DFT results

At the DFT-r2SCAN level, IrAg2O5 in C2/c shows a reflectance (450 nm) of 39 %, a reflectance (550 nm) of 55 %, a reflectance (633 nm) of 59 % and a reflectance (650 nm) of 60 %. According to DFT-r2SCAN, WNbSi4 in C2/m has a states at the Fermi level of 0.25 per eV per atom. According to DFT-r2SCAN, PdNiTe in Pnma has an elastic constant (C11) of 199 GPa, an elastic constant (C12) of 93.4 GPa, an elastic constant (C13) of 105 GPa, an elastic constant (C22) of 171 GPa, an elastic constant (C23) of 102 GPa and an elastic constant (C33) of 203 GPa. According to r²SCAN+U shifted to the HSE06 gap, ULiRbBr5 in C2/c has an onset of direct absorption at 1 per μm of 3.04 eV, a theoretical onset above band gap of 0.03 eV, an onset of direct absorption at 10 per μm of 3.19 eV, a direct absorption at 589 nm of 0.00 per μm and an efficiency of an ideal solar cell 0.5 μm thick by direct absorption of 4.0 %. At the r²SCAN+U+rVV10 level, FeOHBr in C2/m shows a mean spins with what they induce (Fe) of 4 μB. According to r²SCAN+rVV10, BiAuCa2 in P4/mmm has a width of hyperbolic range of 0.84 eV and a mean interband ε2 from 800 to 2500 nm of 11. At the DFT-r2SCAN level, iridium-193 Mössbauer spectra of Ir4CoLa2As3 in P-4m2 shows a mean isomer shift against Ir metal of -0.41 mm/s. According to r²SCAN + spin-orbit coupling, C7H3Br2NO in P-1 has a valence spin splitting of 0.00 meV, a valence spin splitting coefficient α of 0.00 eV Å, a conduction spin splitting of 0.00 meV and a conduction spin splitting coefficient α of 0.00 eV Å. According to DFT-r2SCAN, RbCdCO3F in P-6c2 has a hole mass (in the ab plane) of 11 m_e and a hole mass (along c) of 4.8 m_e. At the DFT-r2SCAN level, InNi2FeN in P4/mmm shows a field gradient Vzz (In) of 3.79 ×10²¹ V/m², a field gradient's asymmetry (In) of 0.00, a quadrupole coupling size (In) of 70.7 MHz, a highest NQR line (In) of 11.8 MHz, a field gradient Vzz (N) of -1.46 ×10²¹ V/m² and a field gradient's asymmetry (N) of 0.00. According to r²SCAN+U, V3Cu2Ca3O12 in I41/acd has a net magnetic moment of 0.1 μB per atom. At the r²SCAN+U level, Mg3V5O16B4 in P1 shows a gap slope with pressure of 2.8 meV/GPa, a theoretical gap slope with log volume of -0.43 eV, a theoretical least direct gap slope with log volume of -0.57 eV, a log moment slope with log volume of 0.18 and a hydrostatic bulk modulus of 156 GPa.